DFT results

## interfacial diffusion of F at the Cu(111)/Ru(0001) coincidence interface, near-coincidence match 13:12, rotated through 16.1°, Ru layer strained in plane by -2.7% and -2.7%
DFT-r2SCAN results
remark: this method missed its lab check; an idealized interface
vacancy-mediated migration barrier of substitutional F on Cu sites along [-101], as an F–vacancy pair: 1.28 eV
vacancy-mediated migration barrier of substitutional F on Cu sites along [1-21], as an F–vacancy pair: 1.28 eV
activation energy for migration of interstitial F along [-101]: 0.63 eV
activation energy for migration of interstitial F along [1-21]: 0.63 eV